Computed values

We ran r2SCAN meta-GGA on Sr₄Zr₄O₁₁ (strontium zirconium oxide) in Pm, monoclinic and found that its density is 5.32 g/cm3, its energy above the convex hull of competing phases is 57 meV atom⁻¹ and its cohesive energy is 6.63 eV per atom. When the (010) facet of Bi₃ScS₆ (bismuth scandium sulfide) in P2₁/c, monoclinic (slab: large) is calculated with the study of adsorption in HSE06 (starting from r2SCAN+rVV10's structures), the HSE06 ΔE_ads(H) is 0.15 eV. When Cd4Te2SeS in I-4 is calculated with QSGW with the vertex, the vertex-corrected QSGW band gap is 2.00 eV and the E_g^dir (QSGW + vertex) is 2.00 eV. When boron monoxide (BO) in R3̄m, rhombohedral is calculated with rev-vdW-DF2, the net spin moment is 0.00 Bohr magnetons per atom. We ran r2SCAN+rVV10 on Ga₃Si₄S₃ in P3̄m1, trigonal and found that its net spin moment is 0.00 Bohr magnetons per atom. When the (001) surface of Sr2BiScO6 in P21/c is calculated with r2SCAN meta-GGA, the E_surf is 1.13 J m⁻². We ran PBE0 on Hf₂GeO₆ in C2/c, monoclinic and found that its ΔE_f is -2.98 eV per atom. We ran r2SCAN meta-GGA on RuOs intermetallic in P6̄m2, hexagonal (face: (0 0 1)) and found that its area-weighted mean surface energy from the Wulff construction is 3.42 J m⁻², its relative area of the most exposed facet family in the Wulff construction is 39 %, its ECS flatness is 1.09, its degree of elongation of the equilibrium particle shape is 1, its equilibrium morphology sphericity is 0.95 and its nanoparticle formation energy (size 5 nm) is 0.361 eV per atom.